Computed values

* HfSnPtSe6 [R3], +2.4% biaxial strain in the (0001) plane, other dimensions held: vdW-DF3-opt2 energy relative to the unstrained cell 9.016 meV/atom, mean in-plane stress, positive in tension 2.715 GPa
* orthorhombic ordered Sn0.25Si0.25Ge0.5 [Pmm2, orthorhombic], under uniaxial strain of -2.4% in the [100] direction, other dimensions fixed: SCAN+rVV10 energy relative to the unstrained cell 6.390 meV/atom, uniaxial stress, positive in tension -3.413 GPa
* tetragonal HfSiO4 [I41/amd, tetragonal], biaxially strained by +1.5% in the (001) plane: DFT (r2SCAN) energy relative to the unstrained cell 6.042 meV/atom, mean in-plane stress, positive in tension 5.792 GPa
* rhombohedral KNbO3, biaxially strained by -2% in the (0001) plane: DFT (r2SCAN) energy relative to the unstrained cell 10.01 meV/atom, mean in-plane stress, positive in tension -6.400 GPa